We ran r²SCAN+rVV10 on Ba1 Cu1 Ga3 (space group Cmcm) and found that its density is 6.52 g/cm^3, its energy relative to competing phases is 45 meV atom⁻¹, its cohesive energy of the solid is 3.49 eV/atom and its D(E_F) is 0.38 per eV per atom.
When Sb1 Si1 Te3 (space group R-3) is calculated with r²SCAN, the density is 5.18 g/cm^3, the energy relative to competing phases is -22 meV atom⁻¹ and the cohesive energy of the solid is 2.95 eV/atom.
We ran r²SCAN on Ni12 Pt2 Si7 (space group P-6) and found that its density is 8.88 g/cm^3, its energy relative to competing phases is 30 meV atom⁻¹, its cohesive energy of the solid is 5.29 eV/atom and its D(E_F) is 0.24 per eV per atom.
When ordered Sr0.25Ca0.75O (space group Cmmm) is calculated with r²SCAN, the density is 3.86 g/cm^3, the energy relative to competing phases is 29 meV atom⁻¹ and the cohesive energy of the solid is 5.55 eV/atom.
When Ag1 Ga1 Se1 Te1 (space group Cc) is calculated with r²SCAN, the density is 5.76 g/cm^3, the energy relative to competing phases is 11 meV atom⁻¹ and the cohesive energy of the solid is 3.06 eV/atom.
We ran r²SCAN on Ba2 Nb4 O18 Ti3 (space group P21/c) and found that its density is 5.21 g/cm^3, its energy relative to competing phases is -3 meV atom⁻¹ and its cohesive energy of the solid is 6.71 eV/atom.
When Ga3 Zr2 (space group Fdd2) is calculated with r²SCAN+rVV10, the density is 7.32 g/cm^3, the energy relative to competing phases is -3 meV atom⁻¹, the cohesive energy of the solid is 4.92 eV/atom and the D(E_F) is 0.46 per eV per atom.
When Ge3As2Se6 (space group R-3m) is calculated with vdW-DF3-opt2, the density is 5.63 g/cm^3 and the energy relative to competing phases is 8 meV atom⁻¹.
We ran r²SCAN+rVV10 on Zn2Sn2Sb3N (space group C2) and found that its density is 6.11 g/cm^3, its energy relative to competing phases is 126 meV atom⁻¹, its cohesive energy of the solid is 2.91 eV/atom and its D(E_F) is 0.03 per eV per atom.
When AgP15 (space group P-1) is calculated with r²SCAN+rVV10, the density is 2.93 g/cm^3, the energy relative to competing phases is 6 meV atom⁻¹ and the cohesive energy of the solid is 3.53 eV/atom.
When Bi1 Hf1 K1 O6 Sr1 (space group F-43m) is calculated with r²SCAN, the density is 7.17 g/cm^3, the energy relative to competing phases is 22 meV atom⁻¹ and the cohesive energy of the solid is 5.28 eV/atom.
In the lab, CuAlS2 (I-42d) shows a density of 3.47 g/cm³ (chalcopyrite). We ran r²SCAN on chalcopyrite copper aluminum disulfide and found that its density is 3.50 g/cm^3, its energy relative to competing phases is -62 meV atom⁻¹ and its cohesive energy of the solid is 4.32 eV/atom.
We ran r²SCAN+rVV10 on Al31 Bi16 Nb1 Sb16 (space group C2) and found that its density is 5.28 g/cm^3, its energy relative to competing phases is 79 meV atom⁻¹ and its cohesive energy of the solid is 3.32 eV/atom.
When Ni3CrTe4 (space group P-43m) is calculated with r²SCAN, the density is 6.74 g/cm^3, the energy relative to competing phases is 100 meV atom⁻¹, the cohesive energy of the solid is 3.48 eV/atom and the D(E_F) is 0.66 per eV per atom.
When Er3 In1 Se2 (space group Immm) is calculated with r²SCAN, the density is 8.60 g/cm^3, the energy relative to competing phases is 6 meV atom⁻¹ and the D(E_F) is 0.19 per eV per atom.
We ran r²SCAN on Cd3 Li2 O4 (space group C2/m) and found that its density is 6.21 g/cm^3, its energy relative to competing phases is 38 meV atom⁻¹ and its cohesive energy of the solid is 3.43 eV/atom.
When Bi3 In1 Se6 (space group R3m) is calculated with r²SCAN+rVV10, the density is 7.18 g/cm^3, the energy relative to competing phases is 4 meV atom⁻¹ and the cohesive energy of the solid is 3.14 eV/atom.
We ran r²SCAN on Pr7Pt3 (space group P63mc) and found that its density is 8.80 g/cm^3, its energy relative to competing phases is -11 meV atom⁻¹ and its D(E_F) is 1.02 per eV per atom.
We ran r²SCAN on Lu1 O48 Pm15 Se8 (space group P1) and found that its density is 6.69 g/cm^3 and its energy relative to competing phases is 49 meV atom⁻¹.
When ordered ZnTe0.8S0.2 (space group I-4) is calculated with r²SCAN+rVV10, the density is 5.51 g/cm^3, the energy relative to competing phases is 22 meV atom⁻¹ and the cohesive energy of the solid is 2.73 eV/atom.
When Ge5Te6 (space group R-3m) is calculated with r²SCAN, the density is 6.13 g/cm^3, the energy relative to competing phases is 46 meV atom⁻¹, the cohesive energy of the solid is 3.02 eV/atom and the D(E_F) is 0.53 per eV per atom.
When Nb1 Ta3 W1 (space group C2/m) is calculated with r²SCAN, the density is 15.55 g/cm^3, the energy relative to competing phases is 16 meV atom⁻¹, the cohesive energy of the solid is 7.69 eV/atom and the D(E_F) is 1.07 per eV per atom.
When Be31 O32 Pd1 (space group P1) is calculated with r²SCAN, the density is 3.18 g/cm^3, the energy relative to competing phases is 82 meV atom⁻¹ and the cohesive energy of the solid is 6.15 eV/atom.
We ran r²SCAN+U on Fe3 Na1 O5 (space group Cmcm) and found that its density is 4.79 g/cm^3 and its energy relative to competing phases is 41 meV atom⁻¹.
We ran r²SCAN on Sr2Ni9Ga (space group Cmmm) and found that its density is 7.43 g/cm^3, its energy relative to competing phases is 51 meV atom⁻¹, its cohesive energy of the solid is 4.10 eV/atom and its D(E_F) is 0.75 per eV per atom.
We ran r²SCAN on La4 Mg1 O12 Ti3 (space group P-1) and found that its density is 6.17 g/cm^3, its energy relative to competing phases is -1 meV atom⁻¹, its cohesive energy of the solid is 6.82 eV/atom and its D(E_F) is 0.15 per eV per atom.
When Ca1 In2 Ni1 (space group Cmcm) is calculated with r²SCAN, the density is 6.40 g/cm^3, the energy relative to competing phases is 2 meV atom⁻¹, the cohesive energy of the solid is 3.33 eV/atom and the D(E_F) is 0.46 per eV per atom.
When Bi7AlV24O72 (space group C2) is calculated with r²SCAN, the density is 4.18 g/cm^3, the energy relative to competing phases is 51 meV atom⁻¹ and the cohesive energy of the solid is 5.54 eV/atom.
We ran r²SCAN on Gd3Co4Ge4 (space group Immm) and found that its density is 8.65 g/cm^3, its energy relative to competing phases is 44 meV atom⁻¹, its cohesive energy of the solid is 4.76 eV/atom and its D(E_F) is 0.34 per eV per atom.
When CdAlAsSe (space group R3m) is calculated with r²SCAN+rVV10, the density is 4.86 g/cm^3, the energy relative to competing phases is 10 meV atom⁻¹ and the cohesive energy of the solid is 3.36 eV/atom.
We ran r²SCAN+rVV10 on Sc4 Te5 (space group I4/m) and found that its density is 5.53 g/cm^3, its energy relative to competing phases is 42 meV atom⁻¹, its cohesive energy of the solid is 4.67 eV/atom and its D(E_F) is 0.48 per eV per atom.
When Ti2AsTe2 (space group R-3m) is calculated with optB86b-vdW, the density is 6.26 g/cm^3, the energy relative to competing phases is -9 meV atom⁻¹ and the D(E_F) is 0.50 per eV per atom.